First-principles data

formula & symmetry & system & expt. & method & result \\
\hline
tetragonal V2ScYO8 & I-4 & +1.5% biaxial strain in the (001) plane & - & HSE06 & calculated smallest direct gap 4.107 eV \\
monoclinic TaLuS4 & C2/c & +1.5% uniaxial strain along [001], other dimensions held & - & optB88-vdW & calculated smallest direct gap 0.703 eV \\
cubic TaAlPb2O6 & Fm-3m & -3% biaxial strain in the (001) plane & - & HSE06 & calculated smallest direct gap 3.430 eV; energy relative to the unstrained cell 23.10 meV/atom; mean in-plane stress, positive in tension -10.56 GPa \\
rhombohedral Al6BAs7 & R3m & - & - & TASK & calculated smallest direct gap 0.896 eV \\
monoclinic Ga2Ca3As4 & C2/c & - & - & r²SCAN+SOC & calculated smallest direct gap 1.074 eV \\
trigonal LiCsGeF6 & P312 & - & - & HSE06 & calculated smallest direct gap 8.553 eV \\
monoclinic TiHgCu2SSe3 & Cm & +3% shear strain between [001] and [010] & - & HISS+SOC & calculated smallest direct gap 1.717 eV; energy relative to the unstrained cell 1.315 meV/atom; shear stress 0.618 GPa \\
CaAl2Te2Se2 & Pnc2 & - & - & PBEsol & calculated smallest direct gap 1.879 eV \\
rhombohedral Al2Ga5SbAs6 & R3m & +2% uniaxial strain along [11-20] & - & HSE06 & calculated smallest direct gap 0.440 eV; energy relative to the unstrained cell 3.504 meV/atom; uniaxial stress, positive in tension 2.314 GPa \\
2H-SiC & - & -4.5% uniaxial strain along [0001] & unstrained SiC (cubic, F-43m): smallest direct gap = 6.0 eV (300 K) & mBEEF & calculated smallest direct gap 4.256 eV \\
γ-Ge3N4 & Fd-3m & - & - & HSE06 & calculated smallest direct gap 3.491 eV \\
RbZnSb & P-6m2 & - & - & SCAN & calculated smallest direct gap 0.462 eV \\
monoclinic ordered GeS0.5Te1.5 & Cm & -0.8% biaxial strain in the (001) plane & - & MS-B86bl & calculated smallest direct gap 0.302 eV \\
zincblende Si0.5Ge0.5 & - & at 1.5 GPa & - & r²SCANh & calculated smallest direct gap 2.858 eV \\
cubic RhTiAs & F-43m & -1% uniaxial strain along [111] & - & B1WC & calculated smallest direct gap 2.609 eV \\
monoclinic Sr6STeSe4 & C2/m & - & - & HSEsol & calculated smallest direct gap 3.292 eV \\
rhombohedral ordered In0.6Al0.4As & R3m & at 2 GPa & - & r²SCANh & calculated smallest direct gap 1.346 eV \\
orthorhombic TaBa2NO3 & Cmcm & - & - & evGW0@PBEsol & calculated smallest direct gap 2.068 eV \\
rhombohedral Al4In3P7 & R3m & +3.6% uniaxial strain along [1-100] & - & LDA & calculated smallest direct gap 1.333 eV \\
NaScPb2O6 & R3 & - & - & HSE12s & calculated smallest direct gap 2.111 eV \\
trigonal AlSiCN & P3m1 & -1.5% biaxial strain in the (11-20) plane & - & HSE12s & calculated smallest direct gap 5.631 eV \\
rhombohedral Al2GaB2P5 & R3m & - & - & CAM-B3LYP & calculated smallest direct gap 4.531 eV \\
hexagonal CuKTe & P63/mmc & - & - & HSE06 & calculated smallest direct gap 1.671 eV \\
orthorhombic ScLuSe2BrCl & Pmm2 & on the lattice of LuScS2BrCl & - & DD-RSH-CAM & calculated smallest direct gap 3.052 eV \\